First-principles data

| compound | symmetry | case | theory | remark | energy of formation [eV per atom] |
|---|---|---|---|---|---|
| Si$_2$As$_2$O | Cmc2$_1$ | - | PBEsol | - | -0.69 |
| MgHf$_2$O$_5$ | Cmcm | - | LAK | doubtful: it includes the strain energy of another functional's geometry | -3.70 |
| Zr$_3$GeO$_8$ | P2/m | - | SevenNet-l3i5 (machine-learned potential) | - | -2.83 |
| Cd$_3$Hg$_2$Zn$_2$Te$_7$ | R3m | - | PBE | - | -0.36 |
| Pd$_3$Pt$_5$ | I4/mmm | - | PET-OMat-S (machine-learned potential) | - | -0.04 |
| Bi$_2$NbVO$_8$ | I$\bar{4}$m2 | - | PBEsol | - | -2.08 |
| MoReS$_4$ | Pm | two-dimensional crystal, 1 layer | PET-OMat-S (machine-learned potential) | doubtful: it includes the strain energy of another functional's geometry | -0.63 |
| GaAlO3 | R32 | - | vdW-DF-cx | - | -2.59 |
| ZrSc$_2$Ru$_3$P$_3$ | Amm2 | - | PBE | - | -1.16 |
| InGa$_6$As$_2$Sb$_5$ | R3m | - | vdW-DF-cx | doubtful: it includes the strain energy of another functional's geometry | -0.15 |
| titanium orthosilicate | Cmmm | - | PBE | - | -2.76 |
| GeTiO$_4$ | Cmmm | - | PBEsol | - | -2.45 |
| ordered Ga$_{0.8}$Al$_{0.2}$P$_{0.2}$As$_{0.8}$ | Imm2 | - | r2SCAN | - | -0.51 |
| ordered Sn$_{0.75}$Ge$_{0.25}$S$_{0.25}$Se$_{1.75}$ | Pm | - | LDA | doubtful: it includes the strain energy of another functional's geometry | -0.33 |
| HfTiSe2Te2 | P2/m | - | LDA | doubtful: it includes the strain energy of another functional's geometry | -0.99 |
| Al5CuNi4 | C2/m | - | r2SCAN | doubtful: it includes the strain energy of another functional's geometry | -0.54 |